CO2 [#136], at p = 1 GPa by HSE06+D3 (remark: doubtful: two programs disagree under rVV10) => harmonic mean of the directional hole effective masses 2.630 m_e